{"formula": "diamond (carbon)", "case": "-0.5% uniaxial strain along [110]", "expt.": "unstrained C (diamond, Fd-3m): smallest direct gap 7.12 eV (single crystal, 133 K, reflectance)", "xc": "PBE0@PBE", "calculated smallest direct gap [eV]": 7.529}
{"formula": "Mg₂ZrSiO₆", "sg": "R3, #146", "xc": "RPBE", "calculated smallest direct gap [eV]": 4.783}
{"formula": "ZrGeSi₂O₈", "sg": "C2, #5", "xc": "HSE06@PBE", "calculated smallest direct gap [eV]": 6.466}
{"formula": "Zn₂TeS", "sg": "P4̄m2, #115", "xc": "HSE06", "calculated smallest direct gap [eV]": 1.836}
{"formula": "AlGa₅Se₆", "case": "free-standing 2D crystal, -1.5% biaxial strain in its plane", "xc": "PBEsol", "calculated smallest direct gap [eV]": 2.300}
{"formula": "zirconium(IV) silicate (ZrSiO₄)", "sg": "P2/c, #13", "xc": "HSE06", "calculated smallest direct gap [eV]": 5.524}
{"formula": "Au5HCl4", "sg": "I4/mmm", "xc": "r2SCAN+D3(BJ)", "calculated smallest direct gap [eV]": 0.221}
{"formula": "AlBN₂", "sg": "P6̄m2, #187", "case": "at 4 GPa", "xc": "PBEsol0", "calculated smallest direct gap [eV]": 3.905}